Relaxed structures from a DFT study of Mn on B's site at the B core of the 30° Shockley partial in BP (F-43m)

They can include metastable forms and reference structures, such as a clean host or a free molecule. Learned potentials proposed many of the starting structures, and made any amorphous part.

The defect in the dipole's cell (B287MnP288, net moment 4 μB), relaxed in r2SCAN:
576
Lattice="17.1489 -15.7539 0.7958 16.2748 15.7539 -0.6512 0 0 12.8304" pbc="T T T"
P 10 7.54 -0.254
B 11.866 8.207 -0.177
B 22.995 8.183 -0.184
P 11.875 10.196 -0.175
P 13.768 4.911 -0.103
P 19.336 4.908 -0.069
B 15.623 5.562 -0.079
B 21.173 5.568 -0.106
P 15.604 7.527 -0.099
P 21.155 7.522 -0.124
B 17.459 8.176 -0.089
P 17.463 10.14 -0.076
B 13.758 10.817 -0.098
B 19.315 10.789 -0.088
P 13.799 12.783 -0.052
P 17.545 2.288 0
B 13.817 2.945 -0.044
B 19.38 2.947 -0.018
P 19.34 12.752 -0.042
B 15.679 13.437 -0.011
P 10.334 -0.367 0.149
P 15.793 -0.332 0.094
P 21.34 -0.322 0.106
B 12.127 0.315 0.08
B 17.624 0.325 0.08
B 23.159 0.353 0.086
B 10.366 -2.343 0.247
B 21.456 -2.286 0.233
P 23.409 -5.557 0.367
B 8.576 -5.027 0.385
P 8.578 -3.116 0.378
P 25.269 -2.877 0.417
P 6.718 -5.633 0.474
B 25.276 -4.874 0.45
B 4.904 -2.351 0.571
B 27.165 -2.229 0.707
P 4.959 -0.355 0.7
B 3.179 0.331 0.777
P 32.959 -0.33 0.902
B 31.141 0.346 0.92
P 3.366 2.309 0.953
B 5.265 2.95 1.03
P 5.304 4.92 1.101
P 27.181 -0.281 1.186
B 27.587 3.08 1.27
P 27.609 5.002 1.291
B 7.186 5.549 1.256
B 9.065 8.209 1.319
P 9.144 2.239 1.432
P 10.961 4.902 1.422
B 23.925 5.626 1.414
P 12.808 7.541 1.449
P 23.918 7.559 1.404
P 25.76 2.406 1.477
B 11.002 2.93 1.491
B 22.132 2.971 1.548
P 16.559 4.907 1.538
P 22.1 4.93 1.495
B 12.821 5.567 1.476
B 18.405 5.56 1.533
P 18.384 7.52 1.514
B 14.673 8.184 1.497
B 20.23 8.171 1.49
P 20.229 10.126 1.5
P 14.683 10.152 1.508
B 16.546 10.801 1.534
P 7.673 -0.543 1.599
P 14.763 2.288 1.588
P 20.31 2.297 1.595
B 16.606 2.944 1.59
P 16.586 12.768 1.582
B 18.445 13.423 1.585
P 14.977 -13.423 1.747
B 16.831 -12.767 1.744
P 13.026 -0.341 1.718
P 18.561 -0.329 1.698
P 24.023 -0.279 1.745
B 9.384 0.291 1.719
B 14.857 0.325 1.69
B 20.381 0.332 1.684
P 16.871 -10.801 1.806
B 18.73 -10.152 1.825
B 15.035 -7.522 1.849
P 15.018 -5.565 1.84
B 16.862 -4.911 1.829
P 16.818 -2.95 1.786
B 13.111 -2.304 1.795
B 18.658 -2.294 1.788
B 13.188 -10.125 1.863
P 13.19 -8.175 1.881
P 18.744 -8.185 1.851
B 20.605 -7.537 1.892
P 20.594 -5.567 1.878
B 11.318 -4.935 1.893
B 22.453 -4.907 1.937
P 11.287 -2.977 1.854
P 22.416 -2.936 1.88
B 24.263 -2.238 1.938
P 24.35 -8.214 2.03
B 9.494 -7.556 1.983
P 9.488 -5.616 1.983
B 7.647 -2.438 1.968
P 26.227 -5.554 2.089
B 5.797 -4.986 2.101
P 5.809 -3.04 2.128
B 25.685 0.542 2.108
B 28.109 -4.917 2.226
P 28.146 -2.945 2.274
B 6.026 0.293 2.276
B 30.045 -2.304 2.356
P 2.271 -0.343 2.36
B 0.46 0.334 2.393
P 30.221 -0.322 2.501
B 28.441 0.363 2.578
P 6.214 2.257 2.627
P 28.513 2.349 2.779
B 8.13 2.865 2.942
P 8.131 4.867 2.903
B 26.691 5.645 2.909
B 24.835 3.126 3.034
P 24.837 5.026 3.009
B 10.004 5.546 2.99
P 10.003 7.535 2.954
B 11.874 8.187 3.039
B 22.998 8.184 3.033
P 11.89 10.162 3.044
P 11.961 2.277 3.144
P 13.766 4.91 3.105
P 19.337 4.909 3.142
B 15.622 5.561 3.13
B 21.175 5.57 3.107
P 15.604 7.527 3.109
P 21.156 7.525 3.088
B 17.459 8.177 3.119
P 17.465 10.142 3.131
B 13.763 10.809 3.112
B 19.32 10.792 3.12
P 17.547 2.29 3.21
P 23.052 2.335 3.157
B 13.812 2.943 3.166
B 19.382 2.948 3.194
P 13.809 12.778 3.162
P 19.354 12.756 3.163
B 15.682 13.431 3.201
P 17.735 -13.435 3.331
P 15.803 -0.33 3.304
P 21.281 -0.319 3.323
B 12.068 0.315 3.31
B 17.632 0.326 3.292
B 23.059 0.353 3.287
B 14.078 -12.752 3.38
B 19.605 -12.776 3.36
P 14.104 -10.793 3.441
P 19.652 -10.81 3.428
B 15.953 -10.143 3.422
P 15.96 -8.181 3.447
P 17.797 -5.567 3.442
B 14.088 -4.914 3.444
P 14.047 -2.955 3.402
P 19.603 -2.951 3.416
B 15.88 -2.294 3.379
B 21.446 -2.284 3.441
P 10.233 -0.373 3.379
B 21.525 -10.167 3.489
P 21.543 -8.192 3.511
B 12.264 -7.527 3.497
B 17.812 -7.53 3.451
P 12.251 -5.577 3.487
B 19.648 -4.915 3.463
B 10.351 -2.329 3.46
P 10.421 -8.182 3.567
B 23.413 -7.542 3.6
P 23.416 -5.554 3.57
B 8.551 -4.959 3.6
B 25.289 -4.873 3.649
P 8.538 -2.999 3.595
P 25.298 -2.874 3.605
P 6.715 -5.623 3.689
B 4.936 -2.354 3.778
B 27.234 -2.262 3.874
P 5.077 -0.375 3.884
B 25.778 0.539 3.94
B 3.247 0.32 3.958
P 27.485 -0.288 4.125
P 32.952 -0.334 4.12
B 31.14 0.338 4.146
P 3.377 2.302 4.153
B 5.271 2.94 4.227
P 5.309 4.915 4.304
B 27.618 3.042 4.414
P 25.797 2.395 4.525
P 27.624 4.98 4.469
B 7.188 5.546 4.46
B 9.066 8.206 4.525
P 9.118 2.229 4.648
P 10.955 4.894 4.632
B 23.934 5.607 4.643
P 23.923 7.549 4.628
B 10.989 2.92 4.701
P 16.559 4.907 4.747
P 22.104 4.925 4.711
B 12.82 5.557 4.688
B 18.405 5.56 4.742
P 12.81 7.527 4.661
P 18.383 7.519 4.723
B 14.673 8.18 4.706
B 20.228 8.17 4.701
P 14.685 10.149 4.718
P 20.225 10.124 4.711
B 16.548 10.8 4.743
P 24.172 -0.273 4.813
P 14.766 2.29 4.795
P 20.314 2.295 4.811
B 16.608 2.945 4.799
B 22.139 2.966 4.763
P 16.589 12.766 4.791
B 18.45 13.422 4.79
P 13.043 -0.34 4.91
P 18.56 -0.33 4.923
B 14.866 0.326 4.889
B 20.382 0.33 4.912
P 14.972 -13.43 4.954
B 16.827 -12.768 4.951
P 16.868 -10.804 5.014
B 18.728 -10.152 5.032
P 15.017 -5.567 5.048
B 16.861 -4.912 5.038
P 16.817 -2.95 4.996
B 13.114 -2.303 4.998
B 18.657 -2.295 4.998
B 9.277 0.279 4.989
B 13.191 -10.131 5.064
P 13.191 -8.179 5.086
P 18.743 -8.185 5.058
B 15.035 -7.525 5.056
B 20.606 -7.535 5.099
P 20.599 -5.564 5.084
B 11.319 -4.935 5.096
B 22.462 -4.902 5.139
P 11.29 -2.978 5.055
P 22.435 -2.927 5.076
B 24.3 -2.233 5.119
P 24.351 -8.216 5.234
B 9.494 -7.554 5.182
P 9.488 -5.617 5.174
P 26.227 -5.556 5.293
B 5.792 -4.989 5.317
B 7.621 -2.43 5.266
B 28.111 -4.931 5.429
P 5.796 -3.047 5.356
P 28.155 -2.961 5.469
B 5.915 0.311 5.549
B 30.047 -2.312 5.569
P 2.291 -0.344 5.55
B 0.47 0.332 5.59
P 7.614 -0.538 5.667
P 30.202 -0.326 5.727
B 28.397 0.372 5.721
P 6.19 2.27 5.849
P 28.495 2.344 5.97
P 8.126 4.87 6.114
B 26.707 5.612 6.103
B 8.12 2.874 6.154
B 24.918 2.944 6.23
P 24.882 4.924 6.213
B 10.001 5.545 6.199
P 10 7.532 6.162
B 11.873 8.183 6.246
B 22.996 8.181 6.242
P 11.969 2.278 6.349
P 13.768 4.91 6.315
B 15.623 5.562 6.338
B 21.176 5.566 6.317
P 15.604 7.525 6.318
P 21.155 7.521 6.296
B 17.458 8.176 6.328
P 17.463 10.139 6.341
P 11.888 10.155 6.251
B 13.761 10.806 6.321
B 19.314 10.789 6.329
P 17.547 2.288 6.42
P 23.093 2.306 6.357
B 13.817 2.945 6.374
B 19.383 2.946 6.404
P 19.337 4.907 6.351
P 13.806 12.774 6.377
P 19.339 12.751 6.375
B 15.683 13.43 6.412
P 17.736 -13.438 6.535
P 15.794 -0.331 6.517
P 21.383 -0.325 6.506
B 12.126 0.315 6.497
B 17.626 0.325 6.507
B 23.234 0.351 6.451
B 14.068 -12.761 6.586
B 19.608 -12.78 6.562
P 14.1 -10.799 6.647
P 19.653 -10.813 6.632
B 15.951 -10.147 6.629
P 17.799 -5.567 6.648
P 14.043 -2.955 6.61
P 19.613 -2.948 6.618
B 15.878 -2.295 6.588
B 21.464 -2.289 6.64
P 10.334 -0.366 6.566
B 21.526 -10.172 6.694
P 15.96 -8.183 6.654
P 21.542 -8.196 6.716
B 12.263 -7.534 6.703
B 17.812 -7.531 6.658
P 12.246 -5.58 6.694
B 14.084 -4.916 6.652
B 19.652 -4.914 6.668
B 10.365 -2.342 6.663
P 10.42 -8.194 6.768
B 23.413 -7.545 6.805
P 23.414 -5.557 6.774
B 8.575 -5.023 6.803
P 8.577 -3.114 6.795
P 25.294 -2.873 6.805
P 6.718 -5.634 6.896
B 25.287 -4.876 6.853
B 4.904 -2.35 6.988
B 27.234 -2.283 7.051
P 4.959 -0.354 7.114
B 3.18 0.331 7.191
P 27.505 -0.31 7.258
P 32.961 -0.336 7.327
B 31.138 0.334 7.361
P 3.364 2.308 7.369
B 5.264 2.949 7.445
P 5.303 4.918 7.516
B 27.625 3.026 7.643
P 27.626 4.97 7.679
B 7.184 5.546 7.67
B 9.061 8.202 7.732
P 9.143 2.239 7.847
P 10.96 4.901 7.839
B 23.948 5.582 7.829
P 23.93 7.533 7.82
P 25.826 2.339 7.871
B 11.001 2.929 7.907
P 22.114 4.914 7.911
B 12.821 5.564 7.897
B 18.405 5.56 7.95
P 12.808 7.536 7.872
P 18.384 7.52 7.93
B 14.673 8.182 7.914
B 20.23 8.171 7.907
P 14.684 10.148 7.928
P 20.229 10.126 7.917
P 7.672 -0.542 8.014
P 14.763 2.288 8.005
P 20.331 2.291 8.011
B 16.607 2.944 8.007
B 22.161 2.953 7.963
P 16.559 4.907 7.955
B 16.546 10.8 7.952
P 16.588 12.766 8.004
B 18.447 13.423 8.002
P 13.025 -0.342 8.135
P 18.592 -0.331 8.116
P 24.135 -0.314 8.119
B 9.383 0.291 8.134
B 14.855 0.325 8.108
B 20.435 0.328 8.1
B 25.92 0.391 8.142
P 14.97 -13.433 8.163
B 16.827 -12.772 8.157
P 16.867 -10.807 8.221
B 18.728 -10.156 8.239
B 16.864 -4.912 8.244
P 16.823 -2.949 8.201
B 13.11 -2.304 8.211
B 18.668 -2.294 8.202
B 13.192 -10.138 8.273
P 13.191 -8.183 8.293
P 18.742 -8.189 8.265
B 15.035 -7.527 8.263
B 20.603 -7.541 8.306
P 15.019 -5.568 8.254
P 20.594 -5.571 8.29
B 11.317 -4.937 8.308
B 22.453 -4.917 8.346
P 11.287 -2.978 8.269
P 22.419 -2.946 8.281
B 24.272 -2.275 8.334
P 24.346 -8.219 8.443
B 9.497 -7.56 8.395
P 9.488 -5.62 8.397
B 7.646 -2.436 8.384
P 26.217 -5.564 8.501
B 5.797 -4.984 8.518
P 5.808 -3.039 8.544
B 28.103 -4.937 8.631
P 28.132 -2.975 8.658
B 6.026 0.294 8.691
B 30.036 -2.316 8.785
P 2.276 -0.343 8.774
B 0.466 0.332 8.811
B 28.445 0.371 8.906
P 30.223 -0.337 8.961
P 6.213 2.258 9.042
P 28.518 2.347 9.193
P 8.13 4.868 9.319
B 26.705 5.621 9.308
B 8.13 2.866 9.357
P 24.868 4.961 9.424
B 10.002 5.548 9.407
P 9.999 7.538 9.372
B 23.002 8.176 9.441
B 24.889 3.023 9.465
P 13.765 4.909 9.523
B 15.621 5.562 9.546
B 21.182 5.564 9.518
P 15.604 7.527 9.525
P 21.159 7.52 9.5
B 11.867 8.198 9.459
B 17.459 8.178 9.534
P 17.466 10.142 9.548
P 11.877 10.181 9.464
B 13.759 10.809 9.527
B 19.32 10.792 9.535
P 11.96 2.276 9.56
P 17.553 2.288 9.622
P 23.088 2.312 9.576
B 13.811 2.943 9.582
B 19.39 2.944 9.605
P 19.342 4.906 9.554
P 13.802 12.772 9.585
P 19.355 12.757 9.58
B 15.678 13.434 9.617
P 17.731 -13.437 9.748
P 15.809 -0.332 9.715
P 21.371 -0.323 9.737
B 12.066 0.315 9.725
B 17.643 0.324 9.702
B 23.205 0.347 9.716
B 14.082 -12.758 9.801
B 19.601 -12.777 9.775
P 19.649 -10.813 9.843
B 15.953 -10.145 9.837
P 14.049 -2.957 9.815
P 19.614 -2.948 9.829
B 15.883 -2.295 9.792
P 10.232 -0.374 9.795
P 14.104 -10.796 9.858
B 21.52 -10.172 9.904
P 15.96 -8.182 9.862
P 21.536 -8.2 9.926
B 12.265 -7.534 9.909
B 17.813 -7.53 9.866
P 12.251 -5.581 9.9
P 17.8 -5.566 9.856
B 14.088 -4.917 9.858
B 19.653 -4.915 9.877
B 10.35 -2.33 9.874
B 21.467 -2.289 9.854
P 26.867 -0.319 9.852
P 10.424 -8.198 9.97
B 23.403 -7.555 10.015
P 23.397 -5.576 9.984
B 8.551 -4.961 10.014
P 8.538 -3 10.009
P 25.23 -2.939 10.008
P 6.717 -5.628 10.1
B 25.256 -4.911 10.064
B 27.088 -2.27 10.144
B 4.937 -2.352 10.193
P 5.079 -0.374 10.299
B 3.25 0.321 10.373
P 32.961 -0.333 10.535
B 31.156 0.34 10.576
P 3.377 2.302 10.568
B 5.271 2.941 10.643
P 5.307 4.915 10.72
B 27.628 3.056 10.862
P 27.626 4.988 10.881
B 7.187 5.546 10.877
B 9.062 8.212 10.943
P 10.954 4.897 11.047
B 23.941 5.593 11.045
P 23.926 7.539 11.03
P 9.118 2.23 11.064
P 25.81 2.406 11.061
B 10.989 2.921 11.117
P 22.108 4.919 11.12
B 12.818 5.562 11.103
P 12.806 7.536 11.077
P 18.384 7.519 11.135
B 14.672 8.184 11.121
B 20.229 8.169 11.112
P 20.226 10.123 11.124
P 14.683 10.151 11.134
P 14.766 2.288 11.207
P 20.321 2.292 11.22
B 16.608 2.944 11.21
B 22.147 2.959 11.174
P 16.56 4.906 11.159
B 18.406 5.559 11.154
B 16.547 10.802 11.157
P 16.588 12.768 11.206
B 18.45 13.424 11.205
P 13.042 -0.341 11.322
P 18.574 -0.331 11.324
B 14.866 0.325 11.299
B 20.405 0.328 11.312
B 25.921 0.512 11.325
P 14.969 -13.426 11.384
B 16.824 -12.764 11.369
P 16.868 -10.8 11.432
B 18.728 -10.151 11.448
P 16.82 -2.949 11.409
B 13.114 -2.304 11.412
B 18.663 -2.295 11.41
P 24.169 -0.285 11.379
B 9.276 0.28 11.404
B 13.195 -10.127 11.482
P 13.193 -8.177 11.501
P 18.743 -8.184 11.475
B 15.037 -7.523 11.471
B 20.604 -7.537 11.515
P 15.019 -5.566 11.462
P 20.596 -5.566 11.501
B 11.32 -4.938 11.509
B 16.863 -4.911 11.452
P 11.291 -2.98 11.468
P 22.428 -2.933 11.502
B 9.497 -7.564 11.589
P 9.49 -5.623 11.585
B 22.457 -4.909 11.558
B 24.294 -2.253 11.562
P 24.347 -8.216 11.652
P 26.212 -5.548 11.712
B 5.792 -4.989 11.727
B 7.622 -2.431 11.68
B 28.077 -4.864 11.829
P 5.797 -3.047 11.769
P 28.092 -2.836 11.867
B 30.038 -2.295 11.974
P 2.295 -0.343 11.965
B 0.478 0.334 12.003
B 5.915 0.312 11.965
Mn 27.907 0.309 11.975
P 7.615 -0.539 12.081
P 30.189 -0.324 12.124
P 6.19 2.27 12.264
P 28.516 2.486 12.473
P 8.127 4.873 12.529
B 26.7 5.62 12.525
B 8.121 2.876 12.569
P 24.861 4.964 12.642
B 10.002 5.55 12.614
B 24.878 3.015 12.686
P 11.97 2.278 12.763
P 23.071 2.318 12.783
P 17.738 -13.435 12.951
B 19.608 -12.778 12.978
B 14.088 -12.711 13.02
P 19.653 -10.812 13.048
B 15.961 -10.124 13.047
P 14.043 -2.955 13.024
P 19.609 -2.948 13.037
B 15.878 -2.295 13
P 14.118 -10.77 13.069
B 21.525 -10.172 13.11
P 15.967 -8.171 13.071
P 21.541 -8.195 13.133
B 12.263 -7.532 13.119
B 17.816 -7.523 13.075
P 12.246 -5.578 13.109
P 17.801 -5.563 13.065
B 14.085 -4.916 13.066
B 19.652 -4.912 13.086
P 10.42 -8.19 13.183
B 23.41 -7.545 13.224
